DFT results

LaPd2Ga in Pnma / r2SCAN meta-GGA / density: 8.81 g/cm³ / formation energy ΔEcp relative to the most competing phases: -23 meV atom⁻¹ / atomization energy per atom: 4.64 eV per atom / D(EF): 0.46 per eV per atom
IrNi3Th4 in Pm, spin-unpolarized / r2SCAN meta-GGA / density: 12.23 g/cm³ / atomization energy per atom: 6.16 eV per atom / D(EF): 0.853 per eV per atom
SnHgRb2 in Cmcm / r2SCAN meta-GGA / density: 4.87 g/cm³ / formation energy ΔEcp relative to the most competing phases: -10 meV atom⁻¹ / atomization energy per atom: 1.63 eV per atom
Ba2CuO2I2 in P21/m / r2SCAN+rVV10 / density: 5.58 g/cm³ / formation energy ΔEcp relative to the most competing phases: 57 meV atom⁻¹ / atomization energy per atom: 4.41 eV per atom
pyrite-type ruthenium ditelluride / optB86b-vdW / density: 8.88 g/cm³ / D(EF): 0.026 per eV per atom; vs observed: density = 9.066 g/cm³ (pyrite)
Pd2OsCo2 in P6_3/mmc / r2SCAN meta-GGA / density: 13.05 g/cm³ / atomization energy per atom: 5.06 eV per atom / D(EF): 0.837 per eV per atom
PdClF in P2_1 / r2SCAN+rVV10 / density: 4.96 g/cm³ / formation energy ΔEcp relative to the most competing phases: 34 meV atom⁻¹ / atomization energy per atom: 3.25 eV per atom
InLi in P6_3/mmc / r2SCAN meta-GGA / density: 4.93 g/cm³ / atomization energy per atom: 2.27 eV per atom / D(EF): 0.20 per eV per atom; vs observed: InLi (Fd-3m): density = 5.158 g/cm³ (single crystal, 293 K)